Simulation summary

1. palladium platinum silicide Pd$_{3}$PtSi$_{4}$ (space group Pm): MACE-MPA-0 (machine-learned potential) S-wave velocity of the polycrystalline material 2.665 km s⁻¹, Debye temperature from elastic constants 361.6 K
2. W$_{2}$TiSiC$_{4}$ (space group P3m1): PBEsol+DMFT largest lasting magnetic moment of any d shell in the paramagnetic regime 0.096 Bohr magnetons, maximum short-time (τ = 0) d-shell moment 1.481 Bohr magnetons
3. Ir2InGa (space group P4/mmm), (110) surface, 10.5 Å film: HSE06 vacuum work function 4.83 eV
4. ordered Ga$_{0.8}$Al$_{0.2}$Sb (space group I$\bar{4}$m2), Te-for-Sb substitution (TeSb) (site 1 of 3), 1 in 15: PBEsol substitution energy E$_{sub}$ 0.37 eV
5. MgTiAu$_{4}$ intermetallic (space group Cmmm), (010) facet, 8.6 Å film: MS-PBEl DOS near E$_{F}$ (about ±0.2 eV) 0.809 states/eV per atom
6. Rh$_{3}$Ni$_{2}$ intermetallic (space group I4/mmm), neutral Ni-on-Rh antisite defect (NiRh) (next to 8 Ni and 4 Rh), 25-atom cell: r2SCAN average outward relaxation of the first-neighbor shell around the defect -0.038 angstrom, largest displacement magnitude among host-lattice atoms 0.047 angstrom
7. LaTlSeTe (space group R3m), S-for-Te substitution (STe), 14.3% S: M06-HF calculated largest E$_{g}$ near the Fermi energy 7.169 eV, calculated energy gap between occupied and unoccupied states 7.169 eV
8. uranium rhenium boride UReB$_{4}$ (space group Cmmm), (010) facet, 4.6 Å film: PBEsol DOS near E$_{F}$ (about ±0.2 eV) 0.769 states/eV per atom
9. Pd5Sn (space group R32): rev-vdW-DF2 DOS near E$_{F}$ (about ±0.4 eV) 0.778 states/eV per atom
10. Sn$_{3}$Ge$_{3}$Si$_{8}$ (space group P1), neutral Ge-on-Si antisite defect (GeSi) (site 2 of 8), 42-atom cell, from the pure elements: PBEsol ΔE$_{f}$ -0.06 eV
11. TaSbO$_{5}$ (space group Pmc2$_{1}$): MACE-MPA-0+D3(BJ) (machine-learned potential) (remark: doubtful) Debye temperature from elastic constants 485.1 K
12. Pd$_{5}$Ni$_{2}$ intermetallic (space group I4/mmm), (100) facet, 5.4 Å film: r2SCAN (remark: doubtful: the cells may differ in a second way, such as a distortion that only some of them made, so their differences needn't come from the stated change) vacuum work function 4.78 eV
13. cubic perovskite BaFeO$_{3}$, K-for-Ba substitution (KBa), 1 in 8: BEEF-vdW (remark: doubtful) DOS spin polarization near E$_{F}$ -26.59 %
14. Ni$_{2}$CuIn intermetallic (space group I$\bar{4}$m2), neutral Ni vacancy (VNi) (site 2 of 2), 32-atom cell: r²SCAN+rVV10 DOS near E$_{F}$ (about ±0.4 eV) 0.678 states/eV per atom
15. manganese zinc fluoride MnZnF$_{4}$ (space group P2$_{1}$/c), (010) facet, 7.2 Å film: PBEsol (remark: not the ground state) largest atomic spin magnetic moment 4.048 Bohr magnetons
16. At (astatine) (space group Cmce), sheet, 4 layers: HSE12s E$_{vac}$ − E$_{CBM}$ 4.81 eV